cubic Al₁₂Nb in Im-3
functional: GGA-PBEsol
cell parameter a: 7.618 Å
theoretical density: 3.130 g cm⁻³
mean NN distance: 2.756 Å
shortest interatomic distance: 2.756 Å

WC-type NbN in P-6m2, tungsten atom occupying a niobium lattice site, 1 in 18
functional: r²SCAN
cell parameter a: 2.948 Å
unit-cell parameter c: 2.874 Å
avg. dopant–NN distance (6 neighbors): 2.192 Å
ΔV/V (per-atom volumes): -0.443 %

rhombohedral ZnHg₆SeTe₆ in R3m
functional: GGA-PBE
cell parameter a: 4.624 Å
unit-cell parameter c: 79.24 Å

cubic SnTe₂ in Pa-3, bromine atom occupying a tellurium lattice site, 1 in 16
functional: GGA-PBEsol
cell parameter a: 7.431 Å
avg. dopant–NN distance (4 neighbors): 3.121 Å
ΔV/V (per-atom volumes): -1.473 %

WMo3S8 in Imm2
functional: r²SCAN+D3(BJ)
cell parameter a: 3.169 Å
cell parameter along the b axis: 24.68 Å
unit-cell parameter c: 5.490 Å

trigonal ordered W₀.₅Mo₀.₅Se₁.₇₅Te₀.₂₅ in P3m1, indium atom occupying a molybdenum lattice site (next to 6 Se), 1 in 6
functional: PBE+D3(BJ)
cell parameter a: 3.343 Å
unit-cell parameter c: 25.73 Å
avg. dopant–NN distance (6 neighbors): 2.745 Å
ΔV/V (per-atom volumes): 2.132 %

TiTa2NbO8 in Imm2
functional: GGA-PBEsol
cell parameter a: 6.768 Å
cell parameter along the b axis: 6.853 Å
unit-cell parameter c: 5.889 Å
theoretical density: 7.669 g cm⁻³
mean NN distance: 2.000 Å
shortest interatomic distance: 1.981 Å

Mn3O4 in I41/amd, Cr substituting for Mn (site 1 of 2), 1 in 12
functional: GGA-PBEsol
cell parameter a: 5.641 Å
unit-cell parameter c: 9.405 Å
avg. dopant–NN distance (4 neighbors): 1.905 Å
ΔV/V (per-atom volumes): -0.615 %

monoclinic GeSi₅ in P2₁/m
functional: r²SCAN
cell parameter a: 5.465 Å
cell parameter along the b axis: 3.873 Å
unit-cell parameter c: 11.62 Å
theoretical density: 2.877 g cm⁻³
mean NN distance: 2.358 Å
β angle of the conventional unit cell: 90.00 degrees

NbMoSSe3 in P3m1, Fe substituting for Mo (next to 6 Se), 1 in 6
functional: r²SCAN+rVV10
cell parameter a: 3.356 Å
unit-cell parameter c: 25.39 Å
avg. dopant–NN distance (6 neighbors): 2.467 Å
ΔV/V (per-atom volumes): -0.701 %

monoclinic TiWO₄ in P2/c
functional: GGA-PBE
cell parameter a: 4.741 Å
cell parameter along the b axis: 5.644 Å
unit-cell parameter c: 4.894 Å
theoretical density: 7.509 g cm⁻³
mean NN distance: 1.946 Å
β angle of the conventional unit cell: 93.03 degrees

orthorhombic WNbGeSi₃ in Amm2
functional: GGA-PBEsol
cell parameter a: 4.609 Å
cell parameter along the b axis: 4.604 Å
unit-cell parameter c: 8.074 Å

Ag3In3Sn2 in P3m1, Zn substituting for In (next to 9 In and 3 Sn), 1 in 12
functional: LDA
cell parameter a: 3.179 Å
unit-cell parameter c: 19.33 Å
avg. dopant–NN distance (12 neighbors): 3.227 Å
ΔV/V (per-atom volumes): -1.405 %

tetragonal Al₅Ni₂ in I4/mmm, zinc atom occupying an aluminum lattice site (4-fold site), 20% Zn
functional: GGA-PBEsol
cell parameter a: 2.797 Å
unit-cell parameter c: 24.19 Å
avg. dopant–NN distance (4 neighbors): 2.521 Å
ΔV/V (per-atom volumes): -1.356 %

trigonal GeSi₂ in P3m1
functional: GGA-PBEsol
cell parameter a: 3.896 Å
unit-cell parameter c: 9.511 Å

GeS, 2D sheet
functional: LDA
cell parameter a: 3.725 Å
cell parameter along the b axis: 3.923 Å
mean NN distance: 2.365 Å
height difference Δz between the highest and lowest atoms: 2.400 Å
average distance from S to its 5 nearest neighbors: 2.643 Å